MgZnO2 (Pmc21) with 6.25% of the Zn sites occupied by W (1.3×10²¹ cm⁻³), ordered alloy, periodic array of neutral dopants, at the undoped r2SCAN lattice, site symmetry 1, no spin-orbit coupling
functional: TASK on r2SCAN geometries
remark: not checked against measurements; another form is close in energy, and other methods may prefer it
calculated centre of the lowest majority-spin W d defect level in the gap relative to the valence-band edge: 1.95 eV
calculated bottom of the lowest majority-spin W d level in the gap (above the valence band edge): 1.82 eV
calculated top of the lowest majority-spin W d level in the gap above the valence band edge: 2.08 eV
occupation of the lowest W d gap level in the majority-spin channel: 100 %
share on W of the lowest majority-spin W d level in the gap: 57 %